First-principles data

cesium lithium cerium bromide (Cs₃Li₂CeBr₈) (P3̄m1, no. 164) by r2SCAN+U => NN Li–Br separation 2.34 Å, NN Ce–Br separation 2.89 Å, NN Cs–Br separation 3.38 Å
IrPdZn5 (P4/mmm) by r2SCAN meta-GGA => NN Ir–Zn separation 2.54 Å, Zn–Zn nearest-neighbor distance 2.60 Å, NN Pd–Zn separation 2.63 Å
thallium copper zinc fluoride (Tl₃Cu₂ZnF₉) (P3̄m1, no. 164) by r2SCAN meta-GGA => NN Cu–F separation 2.03 Å, NN Zn–F separation 2.06 Å, NN Tl–F separation 2.89 Å
B₂SeS₂ (I4₁md, no. 109) by r2SCAN meta-GGA => NN B–S separation 1.92 Å, NN B–Se separation 2.03 Å
Zr6In2H (Fm-3m) by r2SCAN meta-GGA => NN Zr–H separation 2.24 Å, NN Zr–In separation 3.17 Å
CaMg2Pd2As2 (R-3m) by r2SCAN meta-GGA => NN Pd–As separation 2.58 Å, NN Mg–Pd separation 2.68 Å, NN Ca–As separation 3.14 Å
barium cerium gold selenide (BaCeAuSe₃) (Cmcm, no. 63) by r2SCAN+rVV10 => NN Au–Se separation 2.60 Å, NN Ce–Se separation 2.96 Å, NN Ba–Se separation 3.23 Å
calcium plutonium fluoride (CaPuF₆) (Fm3̄m, no. 225) by r2SCAN meta-GGA => NN Pu–F separation 2.15 Å, NN Ca–F separation 2.25 Å
cesium aluminum hydride (CsAlH₂) (Cmcm, no. 63) by r2SCAN meta-GGA => NN Al–H separation 1.67 Å, NN Cs–H separation 3.02 Å
magnesium gallium chromium oxide (MgGaCrO₄) (P4₁22, no. 91) by r2SCAN+U => NN Ga–O separation 1.86 Å, NN Cr–O separation 1.98 Å, NN Mg–O separation 2.04 Å
rubidium praseodymium bismuth sulfide (Rb₃PrBi₂S₆) (C2/m, no. 12) by r2SCAN+rVV10 => NN Bi–S separation 2.85 Å, NN Pr–S separation 2.88 Å, NN Rb–S separation 3.29 Å
lanthanum bismuth oxide (La₁₀Bi₈O₂₇) (P1, no. 1) by r2SCAN meta-GGA => NN Bi–O separation 2.03 Å, NN La–O separation 2.29 Å
Ba₂OSe (Cmc2₁, no. 36) by r2SCAN+rVV10 => NN Ba–O separation 2.48 Å, NN Ba–Se separation 3.12 Å
V4CrGa4 (I4/mmm) by r2SCAN meta-GGA => V–V nearest-neighbor distance 2.59 Å, Ga–Ga nearest-neighbor distance 2.61 Å, NN Cr–Ga separation 2.65 Å
cesium cobalt fluoride (CsCoF₄) (I4/mcm, no. 140) by r2SCAN+U => NN Co–F separation 1.82 Å, NN Cs–F separation 2.90 Å
Ni5ZnAl2 (Cmmm) by r2SCAN meta-GGA => NN Ni–Zn separation 2.42 Å, NN Ni–Al separation 2.44 Å, Ni–Ni nearest-neighbor distance 2.48 Å
Mn-Co-Al compound MnCo₄Al₃ (Pmmm, no. 47) by r2SCAN meta-GGA => NN Co–Al separation 2.44 Å, NN Mn–Co separation 2.46 Å
PuTlTeO₆ (C2/m, no. 12) by r2SCAN meta-GGA => NN Te–O separation 1.91 Å, NN Pu–O separation 2.08 Å, NN Tl–O separation 2.84 Å
lanthanum selenide (LaSe₃) (Cmcm, no. 63) by r2SCAN+rVV10 => Se–Se nearest-neighbor distance 2.84 Å, NN La–Se separation 2.98 Å
La-Pt-Ga-Al compound La₂Pt₄GaAl₃ (P4̄m2, no. 115) by r2SCAN meta-GGA => NN Pt–Al separation 2.49 Å, NN Pt–Ga separation 2.57 Å, NN La–Pt separation 3.31 Å
Y-Rh-Pd compound Y₃RhPd (P1̄, no. 2) by r2SCAN meta-GGA => NN Y–Rh separation 2.84 Å, NN Y–Pd separation 2.87 Å
Mg6Rh5 (Immm) by r2SCAN meta-GGA => NN Mg–Rh separation 2.65 Å
antiperovskite Co₃FeN by r2SCAN meta-GGA => NN Co–N separation 1.86 Å, NN Fe–Co separation 2.63 Å
rubidium lithium manganese bromide (Rb₄LiMn₃Br₁₂) (Im3̄m, no. 229) by r2SCAN+U+rVV10 => NN Mn–Br separation 2.58 Å, NN Li–Br separation 2.71 Å, NN Rb–Br separation 3.74 Å
Ca-Y-Mg compound CaYMg₂ (P4/mmm, no. 123) by r2SCAN meta-GGA => NN Ca–Mg separation 3.36 Å, NN Y–Mg separation 3.36 Å
Hf-Zr-Mn-Sn compound Hf₃Zr₃MnSn₂ (P6̄2m, no. 189) by r2SCAN meta-GGA => NN Hf–Mn separation 2.64 Å, NN Hf–Sn separation 3.00 Å, NN Zr–Sn separation 3.03 Å
LiPbScO4 (Imma) by r2SCAN meta-GGA => NN Li–O separation 2.08 Å, NN Sc–O separation 2.12 Å, NN Pb–O separation 2.17 Å
Ta₄S₉Br₈ (I4mm, no. 107) by r2SCAN+rVV10 => S–S nearest-neighbor distance 2.06 Å, NN Ta–S separation 2.46 Å, NN Ta–Br separation 2.48 Å
francium silver fluoride (Fr₃Ag₂F₆) (I4/mmm, no. 139) by r2SCAN meta-GGA => NN Ag–F separation 2.22 Å, NN Fr–F separation 3.05 Å
BaYBSe4 (P21/m) by r2SCAN+rVV10 => NN B–Se separation 2.06 Å, NN Y–Se separation 2.83 Å, NN Ba–Se separation 3.20 Å
niobium gold tin carbide (Nb₄AuSnC₂) (P6̄m2, no. 187) by r2SCAN meta-GGA => NN Nb–C separation 2.18 Å, NN Nb–Au separation 2.90 Å, NN Nb–Sn separation 2.99 Å
La-Ir-Pt compound La₅Ir₂Pt (Cmcm, no. 63) by r2SCAN meta-GGA => NN La–Ir separation 2.79 Å, NN La–Pt separation 2.93 Å